Calculated properties

When anticotunnite Mg2Si (+1.6% uniaxial strain along [001]) is calculated with BEEF-vdW, the average DOS within approximately ±0.4 eV of the Fermi level is 0.228 states/eV per atom, the energy relative to the unstrained structure is 1.805 meV atom⁻¹ and the uniaxial stress (tension positive) is 1.641 GPa.
We ran N12 on Li2ReS3 [R-3c] and found that its average DOS within approximately ±0.4 eV of the Fermi level is 0.482 states/eV per atom.
We ran r²SCAN+rVV10 on ScBi4Se7 [P-3m1] and found that its average DOS within approximately ±0.4 eV of the Fermi level is 0.488 states/eV per atom.
When K3NiO2 [P42/mnm, no. 136] (-1% biaxial strain in the (110) plane) is calculated with GGA-PBEsol (remark: doubtful: the average over energy may be far from the value at the Fermi level itself, and can even change the other way), the average DOS within approximately ±0.4 eV of the Fermi level is 0.470 states/eV per atom.
We ran r²SCAN on NbSn3S5Se3 [Cm, no. 8] (at 0.5 GPa) and found that its average DOS within approximately ±0.4 eV of the Fermi level is 0.302 states/eV per atom.
When HfTaNb4B8 [C2/m, no. 12] (+2.25% biaxial strain in the (001) plane, other dimensions held) is calculated with GGA-PBEsol, the average DOS within approximately ±0.4 eV of the Fermi level is 0.263 states/eV per atom, the energy relative to the unstrained structure is 22.44 meV atom⁻¹ and the half-trace of the in-plane stress tensor (compression negative) is 14.72 GPa.
We ran r²SCAN on Co6GaAl5 [Cmmm] (+1% biaxial strain in the (001) plane) and found that its average DOS within approximately ±0.4 eV of the Fermi level is 0.480 states/eV per atom, its energy relative to the unstrained structure is 2.591 meV atom⁻¹ and its half-trace of the in-plane stress tensor (compression negative) is 3.571 GPa.
When Fe6PtPd [Cm] is calculated with r²SCAN, the average DOS within approximately ±0.4 eV of the Fermi level is 0.705 states/eV per atom, the near-EF spin polarization is -62.50 % and the highest spin moment of any atom is 3.110 μB.
We ran HSE on PdFe5B2 [Immm, no. 71] (no spin) and found that its average DOS within approximately ±0.4 eV of the Fermi level is 0.615 states/eV per atom.
When Nb6Co7 mu phase is calculated with GGA-PBEsol, the average DOS within approximately ±0.4 eV of the Fermi level is 1.264 states/eV per atom, the near-EF spin polarization is -2.24 % and the highest spin moment of any atom is 0.600 μB.
When CuGe2Bi3 [Cc] (at 1 GPa) is calculated with r²SCAN, the average DOS within approximately ±0.4 eV of the Fermi level is 0.181 states/eV per atom.
We ran GGA-PBEsol on CoPdPt6Ni6 [Cm] and found that its average DOS within approximately ±0.4 eV of the Fermi level is 1.365 states/eV per atom, its near-EF spin polarization is -52.17 % and its highest spin moment of any atom is 2.024 μB.